Simulation summary

1. Nb₂Re₂Se₅Te₃ (space group P3m1, trigonal): DFT-HSE06 (remark: doubtful: it includes the strain energy of another functional's geometry) ΔEf -0.44 eV per atom